Cr2V3O9 in Cc by DFT-r2SCAN → theoretical lowest unoccupied minus highest occupied band energy on the Brillouin-zone sampling grid (can exceed the band gap, 0 if smaller than 0.1 eV) 0.26 eV
monoclinic Fe3Na2O8Ta in C2/m by DFT-r2SCAN → theoretical lowest unoccupied minus highest occupied band energy on the Brillouin-zone sampling grid (can exceed the band gap, 0 if smaller than 0.1 eV) 0.96 eV